Calculated properties

1. ordered Hf$_{0.5}$Zr$_{0.5}$N (space group P4/nmm, #129): DFT-LDA electronic density of states near the Fermi level (within about 0.2 eV) 0.310 states/eV per atom
2. aluminum (Al) (space group Ia$\bar{3}$d, #230): DFT (PBE) electronic density of states near the Fermi level (within about 0.2 eV) 0.755 states/eV per atom
3. CsCl-type LiHg, using the LiIn cell parameters: DFT (PBE) electronic density of states near the Fermi level (within about 0.2 eV) 0.333 states/eV per atom, mean magnitude of the group velocity on the Fermi surface 11.14 10⁵ m/s
4. L11 PtCu (space group R$\bar{3}$m, #166), under uniaxial strain of -1% in the [0001] direction: WC electronic density of states near the Fermi level (within about 0.2 eV) 0.453 states/eV per atom, mean magnitude of the group velocity on the Fermi surface 6.985 10⁵ m/s
5. AlCu (space group P$\bar{6}$m2, #187), [1$\bar{1}$00] axis strained by +2%, remaining dimensions unchanged: r2SCAN meta-GGA electronic density of states near the Fermi level (within about 0.2 eV) 0.230 states/eV per atom, mean magnitude of the group velocity on the Fermi surface 8.546 10⁵ m/s, elastic strain energy 2.734 meV per atom, uniaxial tensile stress (negative in compression) 3.257 GPa
6. W$_{3}$GeSi$_{5}$ (space group Fmm2, #42): SCAN (remark: doubtful) electronic density of states near the Fermi level (within about 0.2 eV) 0.070 states/eV per atom
7. ordered Mg$_{0.5}$Cd$_{0.5}$CuO$_{2}$ (space group P4mm, #99), at a pressure of 5 GPa: rev-vdW-DF2 electronic density of states near the Fermi level (within about 0.2 eV) 0.289 states/eV per atom
8. TaVS5 (space group Pm): DFT (PBE) electronic density of states near the Fermi level (within about 0.2 eV) 0.478 states/eV per atom
9. aluminum antimonide (AlSb) (space group P6$_{3}$/mmc, #194): DFT-LDA electronic density of states near the Fermi level (within about 0.2 eV) 0.390 states/eV per atom, mean magnitude of the group velocity on the Fermi surface 7.405 10⁵ m/s, energy relative to zinc blende 142.5 meV per atom
10. Ti$_{6}$GaAs (space group P$\bar{6}$m2, #187), (0001)-plane biaxial strain: +2%: DFT (PBEsol) electronic density of states near the Fermi level (within about 0.2 eV) 0.910 states/eV per atom, mean in-plane normal stress in the tension-positive convention 4.714 GPa
11. alpha-tungsten carbide: PBEsol+SOC electronic density of states near the Fermi level (within about 0.2 eV) 0.156 states/eV per atom, mean magnitude of the group velocity on the Fermi surface 4.737 10⁵ m/s
12. ZrTiS2Se2 (space group Pm), +2.4% biaxial strain in the (100) plane: DFT-LDA (remark: doubtful) electronic density of states near the Fermi level (within about 0.2 eV) 0.115 states/eV per atom
13. Ti2CN (space group Pmmn), +0.8% uniaxial strain along [100]: DFT (PBEsol) electronic density of states near the Fermi level (within about 0.2 eV) 0.285 states/eV per atom, elastic strain energy 0.895 meV per atom, uniaxial tensile stress (negative in compression) 3.874 GPa
14. Ru$_{3}$Cu (space group P$\bar{6}$m2, #187): BLYP electronic density of states near the Fermi level (within about 0.2 eV) 0.733 states/eV per atom, mean magnitude of the group velocity on the Fermi surface 5.187 10⁵ m/s
15. cubic perovskite PbMoO3 (space group Pm-3m), on the lattice of BaMoO3: DFT (PBEsol) electronic density of states near the Fermi level (within about 0.2 eV) 0.442 states/eV per atom
16. LuAl$_{3}$ (space group P6$_{3}$/mmc, #194): DFT (PBEsol) electronic density of states near the Fermi level (within about 0.2 eV) 0.417 states/eV per atom